Calculated properties

Mo<sub>2</sub>O<sub>2</sub>(PO<sub>4</sub>)(P<sub>2</sub>O<sub>7</sub>) (P2<sub>1</sub>/c) / r²SCAN+U / P–O nearest-neighbor distance: 1.49 Å / Mo–O nearest-neighbor distance: 1.65 Å
CrNiSb<sub>2</sub> (P-3m1) / r2SCAN meta-GGA / Ni–Sb nearest-neighbor distance: 2.61 Å / Cr–Ni nearest-neighbor distance: 2.74 Å
TiSn<sub>2</sub> (Fddd) / r2SCAN meta-GGA / nearest-neighbour Ti–Ti distance: 2.84 Å / Ti–Sn nearest-neighbor distance: 2.87 Å
HfRhIrPt (Pmmm) / r2SCAN meta-GGA / Hf–Ir nearest-neighbor distance: 2.78 Å / Rh–Pt nearest-neighbor distance: 2.78 Å
Zr5IrZn4 (P4/mmm) / r2SCAN meta-GGA / Zr–Ir nearest-neighbor distance: 2.84 Å / Zr–Zn nearest-neighbor distance: 2.87 Å
Cu2TaSe4 (P-42m) / r²SCAN+rVV10 / Cu–Se nearest-neighbor distance: 2.41 Å / Ta–Se nearest-neighbor distance: 2.42 Å
Tl<sub>3</sub>MnPu<sub>2</sub>Se<sub>6</sub> (C2/m) / r²SCAN+rVV10 / Mn–Se nearest-neighbor distance: 2.74 Å / Pu–Se nearest-neighbor distance: 2.86 Å / Tl–Se nearest-neighbor distance: 3.26 Å
Rb3Y2NpSe6 (C2/m) / r²SCAN+rVV10 / Y–Se nearest-neighbor distance: 2.89 Å / Np–Se nearest-neighbor distance: 2.95 Å / Rb–Se nearest-neighbor distance: 3.38 Å
NaInGeSe<sub>4</sub> (I-4) / r²SCAN+rVV10 / Ge–Se nearest-neighbor distance: 2.36 Å / In–Se nearest-neighbor distance: 2.61 Å / Na–Se nearest-neighbor distance: 2.94 Å
Mn<sub>3</sub>CrS<sub>6</sub> (R-3) / r2SCAN meta-GGA / Mn–S nearest-neighbor distance: 2.40 Å / Cr–S nearest-neighbor distance: 2.43 Å
Rb<sub>8</sub>O<sub>3</sub>Cl<sub>2</sub> (C2/m) / r²SCAN+rVV10 / Rb–O nearest-neighbor distance: 2.68 Å / Rb–Cl nearest-neighbor distance: 3.27 Å
Cs<sub>2</sub>SnS<sub>2</sub> (P2<sub>1</sub>/c) / r²SCAN+rVV10 / Sn–S nearest-neighbor distance: 2.50 Å / Cs–S nearest-neighbor distance: 3.43 Å